Within DD-PBE0 on HSE06 geometries, Ga on the P site in zinc-blende GaP (charge -1, spin 1/2, about Cs symmetry, nucleus: Ga with 3 P at 2.35 to 2.37 Å and 1 Ga at 2.52 Å, 2.52 Å from the atom with the most spin) (remark: the isotropic part lacks core polarization) is found to have an isotropic hf interaction constant a of ⁶⁹Ga of 567 MHz and a Ga-69 dipolar hyperfine constant A_dip (A∥ = A_iso + 2A_dip) of 71.9 MHz.
Within rev-vdW-DF2, the band of the C-C stretch of CH3 bonded to C (the lower in wavenumber of 2 such; 2 modes per cell) at the reacting site before the step O-SiH2(NEt2)* + H2O → O-SiH2(OH)* + HNEt2 (earlier: SiH2(NEt2)2 binds at O-H and loses NEt2 as HNEt2) on amorphous InGaZnO4 surface carrying 6.9 × 10¹⁴ OH/cm² (1.2 nm² cell) (remark: not checked against measurements; one small patch, and a learned potential made the glass) is found to have a surface-normal component of the infrared intensity per cell of 19 km/mol.